DFT results

rev-vdW-DF2 predicts that Cs3Rb3Au4I2 in C2/m has an energy of mixing from Cs3Au2I and Rb3Au2I in the Immm structure of 3.196 meV/atom.